DFT results

Calculations on H2_ad → 2 H_ad on Ru(10-15) with harmonic transition-state theory on r2SCAN+rVV10//rev-vdW-DF2 (remark: the same calculation in rev-vdW-DF2 missed its lab check on barriers; it probably has a faster way to split) yield a log10 of the rate constant of the forward reaction in s⁻¹ at 200 °C of 12.7, a log10 of the rate constant of the forward reaction in s⁻¹ at 300 °C of 12.8, a log10 of the rate constant of the forward reaction in s⁻¹ at 400 °C of 12.8, a log10 of the reverse rate constant in s⁻¹ at 300 °C, per site at unit coverages of 6.8 and a base-10 logarithm of the reactive sticking coefficient at 300 °C of 0.0.
Calculations on acac loss from adsorbed MoO(acac), giving MoO* + acac*, on Mo(110) (acac: acetylacetonate) with harmonic transition-state theory on optB88-vdW//rev-vdW-DF2 (remark: the same calculation in rev-vdW-DF2 missed its lab check on barriers; the barrier may be far too high, as the path may not begin at the reactant's lowest pose) yield a log10 of the rate constant of the forward reaction in s⁻¹ at 200 °C of 3.1, a log10 of the rate constant of the forward reaction in s⁻¹ at 300 °C of 4.8, a log10 of the rate constant of the forward reaction in s⁻¹ at 400 °C of 6.0 and a log10 of the reverse rate constant in s⁻¹ at 300 °C, per site at unit coverages of 8.9.
With harmonic transition-state theory on r2SCAN+rVV10//rev-vdW-DF2, we obtain for the reaction BH2* → BH* + H* on Rh(111) (remark: the same calculation in rev-vdW-DF2 missed its lab check on barriers; the slab's lower magnetic state isn't used) a log10 of the rate constant of the forward reaction in s⁻¹ at 200 °C of 13.0, a log10 of the rate constant of the forward reaction in s⁻¹ at 300 °C of 13.1, a log10 of the rate constant of the forward reaction in s⁻¹ at 400 °C of 13.1 and a log10 of the reverse rate constant in s⁻¹ at 300 °C, per site at unit coverages of 11.2.